1. Pd8PI in P-4, tetragonal, [110] axis strained uniaxially by +1%: GGA-PBE cell volume per atom 16.6 Å^3/atom